BNH5Br (Cmc21) | HSE06+D3 | a: 6.831 angstrom | b: 6.177 angstrom | lattice parameter c: 8.345 angstrom | ρ_calc: 2.071 g/cm3 | ⟨dNN⟩: 1.220 angstrom
Ga1 Pd6 Zr1 (Cmmm), P4/mmm order | r2SCAN meta-GGA | a: 5.611 angstrom | b: 5.613 angstrom | lattice parameter c: 7.795 angstrom | ρ_calc: 10.81 g/cm3 | ⟨dNN⟩: 2.763 angstrom
PbHgS2 (R-3m), at 1.5 GPa | r2SCAN meta-GGA | a: 4.064 angstrom | lattice parameter c: 19.48 angstrom | ρ_calc: 8.440 g/cm3 | ⟨dNN⟩: 2.818 angstrom | mean bond length between the Hg site and its 6 nearest neighbours: 2.781 angstrom
C3H6N8 (P-1), at 2 GPa | r2SCAN+D3(BJ) | a: 6.002 angstrom | b: 6.833 angstrom | lattice parameter c: 7.773 angstrom | ρ_calc: 1.945 g/cm3 | ⟨dNN⟩: 1.165 angstrom | d_min(C–first shell): 1.305 angstrom